monoclinic arsenic(III) selenide in No. 14, scandium on the arsenic site, 4e position, CN = 3 (Se), average neighbour distance 2.42 Å by HSE06 (remark: this charge state isn't settled) => distance from the Sc atom to its nearest neighbour, Se (charge -2) 2.62 Å, displacement of the Sc atom from the lattice site (charge -2) 0.63 Å